Calculated properties

Q: What does r2SCAN give for InGaBP3 [No. 156] (-0.5% isotropic strain within the (0001) plane)?
A: The energy difference ΔE with respect to the unstrained lattice is 0.593 meV atom⁻¹ and the average in-plane stress (tensile positive) is -0.918 GPa.

Task: estimate the HSE06 result for B5N2P2As [I-4m2] (at 7.5 GPa).
Answer: theoretical smallest valence-to-conduction band gap at the same k-point 1.022 eV